Computed values

LDA predicts that wurtzite MnTe (space group P63mc) (+1% biaxial strain in the (10-10) plane) (remark: not the ground state) has a magnetization M of 2.44 μB per atom. HSE06 gives SrCaFeN2 (space group C2/m) (remark: not the ground state) a magnetization M of 0.40 μB per atom. LDA gives chromium selenide bromide (space group No. 12) (fixed CrTeBr cell) a magnetization M of 1.00 μB per atom. TM gives Gd2 Pt5 Si2 (space group No. 123) a magnetization M of 1.57 μB per atom. GGA-PBEsol gives Co2 Hf1 Ru2 Sc2 Ti1 (space group No. 99) (under +3.38% shear between [001] and [110]) a magnetization M of 0.00 μB per atom. rev-vdW-DF2 predicts that CoC4N2H4Cl2 (space group No. 65) has a magnetization M of 0.08 μB per atom. HSE06 gives scheelite neodymium niobate a magnetization M of 0.50 μB per atom. r²SCAN predicts that Ni1 O3 Sc1 (space group No. 62) (FM spin arrangement) has a magnetization M of 0.20 μB per atom. r²SCAN predicts that Co1 Rh1 Zr2 (space group No. 166) has a magnetization M of 0.00 μB per atom. WC predicts that Fe1 H6 Li1 Na2 (space group No. 164) has a magnetization M of 0.10 μB per atom. r²SCAN predicts that As1 O16 P3 Sc2 V2 (space group No. 8) (FM spin arrangement) has a magnetization M of 0.17 μB per atom. GGA-PBEsol predicts that copper(II) bromide (space group No. 205) (remark: doubtful) has a magnetization M of 0.14 μB per atom.